Simulation summary

## 1T-vanadium diselenide, sheared by +4.5% between the [1-100] and [11-20] axes
rVV10 results
density of electronic states g(E) within roughly 0.2 eV on either side of the Fermi level: 0.558 states/eV per atom
Fermi-surface average of vF: 2.683 10⁵ m/s
near-EF spin polarization: 12.95 %
maximum local spin moment: 0.852 μB
E_strain: 5.613 meV/atom
shear stress: 1.916 GPa

## IrCu [P4/nmm]
HSE06 results
remark: doubtful: the k-mesh, or the interpolation on it, may be too coarse
density of electronic states g(E) within roughly 0.2 eV on either side of the Fermi level: 0.396 states/eV per atom
Fermi-surface average of vF: 5.207 10⁵ m/s

## TaSi [P213]
PBEsol results
density of electronic states g(E) within roughly 0.2 eV on either side of the Fermi level: 0.330 states/eV per atom

## BaIr2Cu [R3m]
HSE12s+SOC results
density of electronic states g(E) within roughly 0.2 eV on either side of the Fermi level: 0.770 states/eV per atom
Fermi-surface average of vF: 2.886 10⁵ m/s

## Hf2CGe [R3m]
LDA results
density of electronic states g(E) within roughly 0.2 eV on either side of the Fermi level: 0.402 states/eV per atom
Fermi-surface average of vF: 5.737 10⁵ m/s

## Cu2Si [Fm-3m], in the Cu2Ge lattice
r²SCAN results
density of electronic states g(E) within roughly 0.2 eV on either side of the Fermi level: 0.380 states/eV per atom
Fermi-surface average of vF: 10.58 10⁵ m/s

## SnGe3 [R3m], (0001) plane strained biaxially by +1%, remaining dimensions unchanged
HSE06 results
density of electronic states g(E) within roughly 0.2 eV on either side of the Fermi level: 0.027 states/eV per atom

## Y4CNS2 [P2/m]
LAK results
density of electronic states g(E) within roughly 0.2 eV on either side of the Fermi level: 0.226 states/eV per atom

## Fe2AlSi [P4/mmm], biaxially strained by -2.4% in the (100) plane
MS-B86bl results
density of electronic states g(E) within roughly 0.2 eV on either side of the Fermi level: 0.757 states/eV per atom
Fermi-surface average of vF: 2.923 10⁵ m/s
E_strain: 16.32 meV/atom
average of the two in-plane principal stresses (tension taken as positive): -10.67 GPa

## D022 TaPd3
LDA results
density of electronic states g(E) within roughly 0.2 eV on either side of the Fermi level: 0.351 states/eV per atom
Fermi-surface average of vF: 5.437 10⁵ m/s

## TaZr3CN3 [Pmm2]
MS1 results
remark: doubtful: the k-mesh, or the interpolation on it, may be too coarse
density of electronic states g(E) within roughly 0.2 eV on either side of the Fermi level: 0.319 states/eV per atom

## Cd2AuAg [Fm-3m]
LDA+SOC results
density of electronic states g(E) within roughly 0.2 eV on either side of the Fermi level: 0.244 states/eV per atom
Fermi-surface average of vF: 14.44 10⁵ m/s